{"compound": "SiO2 on polar 4H-SiC surfaces", "system": "Si atom (bonded to 3 C at 1.84 to 1.85 Å and 1 F at 1.84 Å; bonded to the added F; 0.9 Å into the 4H-SiC from the interface at the Si face (0001) of 4H-SiC) at an O vacancy with added F (charge +1; 0.9 Å into the amorphous SiO2 from the interface at the Si face (0001) of 4H-SiC) in a stack", "method": "HSE06 ΔSCF", "remark": "atoms' shifts narrowly missed their lab check; one small model of the interface; the frozen core made Si's shifts 12% too large in test molecules", "Si 2p core-level shift (CLS) referenced to the same atom in the defect-free cell [eV]": 1.33}
{"compound": "monoclinic-phase (001) HfO2 on top of a-SiO2", "system": "Si atom (bonded to 1 H at 1.46 Å and 3 O at 1.60 to 1.64 Å; bonded to the added H; 1.8 Å into the amorphous SiO2 from the interface) at interstitial H (charge -1; 3.1 Å into the amorphous SiO2 from the interface) in a stack", "method": "HSE06 ΔSCF", "remark": "atoms' shifts narrowly missed their lab check; one small model of the interface; the frozen core made Si's shifts 12% too large in test molecules", "EB − ⟨EB⟩ for Si 2p (average taken inside the amorphous SiO2 without the defect) [eV]": -1.27}
{"compound": "Si4O5N2/Si(001)", "system": "Si atom (bonded to 1 H at 1.51 Å, 1 O at 1.66 Å and 2 Si at 2.32 to 2.35 Å; bonded to the added H; 1.1 Å into the Si from the interface) at a regular Si-Si bond with added 2 H (charge +2; 0.6 Å into the Si from the interface) in a stack", "method": "PBEsol ΔSCF on HSE06 geometries", "remark": "atoms' shifts narrowly missed their lab check; one small model of the interface; the frozen core made Si's shifts 12% too large in test molecules", "Si 2p core-level shift (CLS) referenced to the same atom in the defect-free cell [eV]": 0.77, "Si 2p core-level shift in the initial-state approximation, with respect to the same atom in the absence of the defect [eV]": 0.69, "contribution of final-state screening to the silicon 2p XPS shift compared with the same atom without the defect [eV]": 0.08}
{"compound": "4H-silicon carbide", "space_group": "P6_3mc, no. 186", "system": "Rh_i, 4H polytype, charge -1, atom: Si with 4 C at 1.86 to 2.00 Å and 1 Rh at 2.29 Å, 2.3 Å from the defect", "method": "PBEsol ΔSCF on r²SCAN geometries", "remark": "such values missed their lab check; the frozen core may make Si's shifts 10 to 20% too large", "ΔEB(Si 2p) relative to the same site in the perfect lattice [eV]": -0.45, "Si 2p core-level shift with respect to the site-averaged pristine bulk value [eV]": -0.43}
{"compound": "SiO2/Si(111)", "system": "Si atom (bonded to 4 Si at 2.33 to 2.37 Å; 3.3 Å from the defect's centre; 7.0 Å into the Si from the interface) at interstitial H (charge +1; 9.0 Å into the Si from the interface) in a stack", "method": "HSE06 ΔSCF", "remark": "atoms' shifts narrowly missed their lab check; one small model of the interface; the frozen core made Si's shifts 12% too large in test molecules", "Si 2p core-level shift (CLS) referenced to the same atom in the defect-free cell [eV]": 0.48}
{"compound": "o-Hf0.5Zr0.5O2(100) on a-SiO2", "system": "Si atom (bonded to 4 O at 1.58 to 1.69 Å; 2.7 Å from the defect's centre; 1.0 Å into the amorphous SiO2 from the interface) at an O vacancy with added H (charge +1; 0.4 Å into the orthorhombic Hf0.5Zr0.5O2 from the interface) in a stack", "method": "HSE06 ΔSCF", "remark": "atoms' shifts narrowly missed their lab check; one small model of the interface; the alloy is an ordered stand-in; includes a wider rearrangement of the stack; the frozen core made Si's shifts 12% too large in test molecules", "EB − ⟨EB⟩ for Si 2p (average taken inside the amorphous SiO2 without the defect) [eV]": 0.49}